Calculated properties

RPBE//rev-vdW-DF2 run on reaction Rh(Me-amd)(CO)2* → Rh(CO)2* + Me-amd* on Rh(111) precovered with 7.6 CO per nm², 1.57 nm² cell, Me-amd: N,N'-dimethylacetamidinate (remark: any barrier to entering the layer is left out) finished: apparent activation energy relative to the gas-phase reactant = 1.49 eV
rev-vdW-DF2 run on reaction Ru(dmbd)(CO)3* → Ru(dmbd)(CO)2* + CO* on Ru(0001) precovered with 3.8 CO per nm², 1.59 nm² cell, dmbd: 2,3-dimethylbutadiene (remark: this method missed its lab check on clean surfaces' barriers) finished: apparent activation energy relative to the gas-phase reactant = -3.55 eV